[EAM (force field)] Cu7Ni in Fm-3m, (001) in-plane biaxial strain of -2.4%, no out-of-plane cell relaxation: energy relative to the unstrained structure = 13.20 meV per atom, average in-plane normal stress (+ tensile, − compressive) = -7.882 GPa
[DFT-r2SCAN] krieselite (Al2GeO4F2): calculated Eg (direct) = 5.230 eV